Computed values

| Compound | Case | Theory | Remark | Electric quadrupole coupling constant C_Q of the O-17 nucleus [MHz] |
|---|---|---|---|---|
| amorphous InGaZnO4 with a low mass density of 5.24 g cm⁻³ | O atom (bonded to 1 In, 1 Ga and 1 Zn at 1.84 to 2.02 Å), defect-free quenched configuration #8 | LAK on r²SCAN geometries | such values missed their lab check; a learned potential made the glass | 4.87 |